DFT results

| Crystal | System | Functional | Remark | BE(Mo 3d5/2) relative to the Fermi edge with single-line experimental calibration [eV] | EB(Mo 3d5/2) − EB(substrate Mo 3d5/2) [eV] | Initial-state component of the Mo 3d5/2 binding energy shift with respect to the substrate line [eV] | Mo 3d5/2 final-state shift vs. the substrate line [eV] |
|---|---|---|---|---|---|---|---|
| clean Mo(110) | surface Mo atom (bonded to 10 Mo, and to F of the adsorbate; level with the adsorbate-free surface's top heavy atom; one of 3 alike) beside adsorbed atomic F, adsorption density 0.89 nm⁻² | r2SCAN ΔSCF on r2SCAN+rVV10 geometries | its lab check passed, but had no case like this | 227.82 | -0.07 | 0.12 | -0.19 |